Simulation summary

formula; space group; system; theory; remark; result
Ba₂AgSi; -; thin film exposing the (11-20) face, ≈9-Å-thick layer with the outermost Ag substituted by Au, indices in the ordered crystal's lattice basis; WC; -; electron work function 2.50 eV
ZrTa2; P63/mmc; -; PET-MAD-S 1.6 (machine-learned potential); without LO-TO splitting; highest optical phonon frequency at Γ 199 cm^-1
HfTi₂C₂N; I4mm; neutral interstitial H, relative to the pure elements, supercell of 30 atoms; optPBE-vdW; doubtful: it includes the strain energy of another functional's geometry; energy of formation 1.26 eV
Ga₇As₅Sb₂; Imm2; neutral Sb-on-As antisite defect (site 3 of 3), relative to the pure elements, supercell of 28 atoms; DFT (LDA); doubtful: it includes the strain energy of another functional's geometry; energy of formation 0.33 eV
CaAg₂Ga; Pnma; (100) face, 7.7 Å thick; DFT-r2SCAN; -; γ_surf 0.95 J/m2
Ba₃Mg₂Zn; P4/mmm; substitutional Ga impurity at the Zn site, substituted fraction x = 1/4; DFT-PBEsol; -; average DOS within approximately ±0.4 eV of the Fermi level 0.883 states/eV per atom
PtAu₅Ag₄; P4/mmm; substitutional Cd impurity at the Ag site (site 1 of 2), substituted fraction x = 1/16; DFT-r2SCAN; -; average DOS within approximately ±0.4 eV of the Fermi level 0.340 states/eV per atom
Sr₂NiCu₃Si₂; P3m1; -; DFT-PBEsol; -; lowest zone-center optical phonon frequency (negative if imaginary) 50.52 cm^-1
ScNiCu; I4mm; substitutional Pd impurity at the Cu site, substituted fraction x = 1/9; DFT-HSE06; -; average DOS within approximately ±0.4 eV of the Fermi level 0.492 states/eV per atom
HfTiV2Se8; -; neutral Hf-on-V antisite in a sheet, 36-atom cell, from the pure elements; BEEF-vdW; doubtful: it includes the strain energy of another functional's geometry; energy of formation -1.56 eV
YFe₄Sn₆; I-42m; (001) face, 9.4 Å thick; BEEF-vdW; -; "average DOS within approximately ±0.2 eV of the Fermi level 0.748 states/eV per atom; spin polarization near EF -12.43 %; largest single-site spin moment (m_max) 2.387 μ_B"
Bi₂In₃SbTe₉; Cm; nanosheet, 1-layer; HISS+SOC; -; theoretical band-gap energy 0.64 eV
CaPdRhGe₂; I-4m2; neutral Rh-on-Ge antisite defect, relative to the pure elements, supercell of 25 atoms; DFT-HSE06; doubtful: it includes the strain energy of another functional's geometry; energy of formation 1.03 eV
TbSeO3Cl; Pnma; (010) surface, 7.0 Å film; DFT-HSE06; -; largest single-site spin moment (m_max) 5.885 μ_B
In₃Sn₄; I4/mmm; substitutional Si impurity at the In site (next to 8 In and 4 Sn), substituted fraction x = 1/15; DFT-HSE06; -; average DOS within approximately ±0.4 eV of the Fermi level 0.425 states/eV per atom
HfZrVN₃; Imm2; (010) face, 6.7 Å thick; DFT-r2SCAN; -; electron work function 2.18 eV
Y₃Cu₉Al₂; C2/m; neutral Y vacancy (18-fold site), 28-atom host supercell; DFT-HSE06; -; average DOS within approximately ±0.4 eV of the Fermi level 0.418 states/eV per atom
SrI2; Pbca; (010) surface, 22.7 Å film; DFT-PBEsol; -; theoretical band-gap energy 3.75 eV
MgRh₂Si; Fm-3m; neutral Rh vacancy, 32-atom host supercell; OFR2; -; average DOS within approximately ±0.4 eV of the Fermi level 0.306 states/eV per atom
ilmenite-type ZnGeO₃; -; (10-11) face, 4.1 Å thick; r²SCAN+D3(BJ); -; valence band maximum below the vacuum level 6.76 eV
Pt₇Cu₄; P-1; -; r²SCAN+SOC; doubtful: it includes the strain energy of another functional's geometry; formation energy -0.12 eV per atom
Mg₃Pt₃Zn₂; P6₃/mcm; substitutional Al impurity at the Zn site, substituted fraction x = 1/8; DFT-r2SCAN; -; "lattice constant a 7.679 angstrom; c lattice constant 5.136 angstrom; average of the 8 shortest interatomic distances from the doping site 2.633 angstrom; lattice volume change on a per-atom basis 0.070 %"
FePd₄Co₄; C2/m; -; DFT-PBEsol; -; average distance between Co and its 12 nearest neighbours 2.598 angstrom
Bi₃InS₆; Cmc2₁; substitutional F impurity at the S site (site 1 of 4), substituted fraction x = 1/24; DFT-r2SCAN; doubtful; ΔE_sub -1.69 eV
Mn₂Co₃Ge; P-3m1; -; PBEsol+DMFT; -; "maximum dynamically screened moment of a d shell in the paramagnetic state 3.360 μ_B; max. instantaneous d moment 3.555 μ_B"
Cs₆K₄CuAgSb₄; P2/m; -; DFT-HSE06; -; "average distance between Ag and its 2 nearest neighbours 2.691 angstrom; average distance between Cu and its 2 nearest neighbours 2.536 angstrom"
Hf₄NbC₂N₃; I4mm; -; r²SCAN+SOC; -; average DOS within approximately ±0.2 eV of the Fermi level 0.309 states/eV per atom
AuCoO₂; R-3m; (11-20) face, 4.3 Å thick; DFT-r2SCAN; -; magnetization M 0.63 Bohr magnetons per atom
Ba3Mg4Au4; Immm; neutral Ba vacancy (14-fold site), 33-atom cell; DFT-HSE06; -; average DOS within approximately ±0.4 eV of the Fermi level 0.435 states/eV per atom
In₃SbS₆; P2₁/m; -; DFT-r2SCAN; -; hole effective mass mh* harmonically averaged over directions 2.645 mₑ
ordered GaP₀.₆₂₅As₀.₃₇₅; R3m; neutral P vacancy (site 4 of 5), relative to the pure elements, supercell of 48 atoms; DFT-HSE06; doubtful: it includes the strain energy of another functional's geometry; energy of formation 3.97 eV
Zr₅Ga₂Sb; Fmmm; substitutional Ge impurity at the Sb site, substituted fraction x = 1/4; DFT-r2SCAN; -; average DOS within approximately ±0.4 eV of the Fermi level 1.063 states/eV per atom